DFT results

[MACE-MPA-0 (machine-learned potential)] NbInO2 (space group R-3m): lowest q = 0 optical phonon frequency ν_opt (minus sign if imaginary) = -33.41 cm⁻¹
[PET-OMAD-S (machine-learned potential)] AlIn2PSb2 (space group Imm2): lowest q = 0 optical phonon frequency ν_opt (minus sign if imaginary) = 38.09 cm⁻¹
[PET-MAD-S 1.6 (machine-learned potential)] Hf3Zr4N7 (space group Immm): lowest q = 0 optical phonon frequency ν_opt (minus sign if imaginary) = 75.15 cm⁻¹
[PET-OMAD-S (machine-learned potential)] Sc3Y2N5 (space group C2/m): lowest q = 0 optical phonon frequency ν_opt (minus sign if imaginary) = 156.2 cm⁻¹
[PET-OMat-S (machine-learned potential)] La2O2Se (space group P-3m1): lowest q = 0 optical phonon frequency ν_opt (minus sign if imaginary) = 97.50 cm⁻¹
[PET-OMat-S (machine-learned potential)] NiMo (space group R-3m): lowest q = 0 optical phonon frequency ν_opt (minus sign if imaginary) = 104.5 cm⁻¹
[SevenNet-l3i5+D3(BJ) (machine-learned potential)] Te-I, +3% uniaxial strain along [1-100], other dimensions held: lowest q = 0 optical phonon frequency ν_opt (minus sign if imaginary) = 57.55 cm⁻¹
[MACE-MPA-0 (machine-learned potential)] Ir3Ti3GeSi2 (space group P-62m): lowest q = 0 optical phonon frequency ν_opt (minus sign if imaginary) = 77.34 cm⁻¹
[GGA-PBE] CaF2 (space group Pnma): lowest q = 0 optical phonon frequency ν_opt (minus sign if imaginary) = 81.64 cm⁻¹, ε_∞ (isotropic average) = 2.401, isotropically averaged refractive index n(λ → ∞) = 1.550; vs experiment: CaF2 (Fm-3m): electronic permittivity = 2.05; CaF2 (phase not stated): refractive index = 1.434 (polycrystal, at 587.6 nm, hot-pressed, Irtran 3)
[rigid-ion Morse (force field)] GeSiO4 (space group Cmmm), +1.5% biaxial strain in the (001) plane, other dimensions held: lowest q = 0 optical phonon frequency ν_opt (minus sign if imaginary) = 177.8 cm⁻¹
[CHGNet 0.3.0 (machine-learned potential)] W3MoO12 (space group Pmm2): lowest q = 0 optical phonon frequency ν_opt (minus sign if imaginary) = -86.11 cm⁻¹
[PET-OMat-S (machine-learned potential)] WP (space group P-6m2), on the lattice of NbP: lowest q = 0 optical phonon frequency ν_opt (minus sign if imaginary) = 252.5 cm⁻¹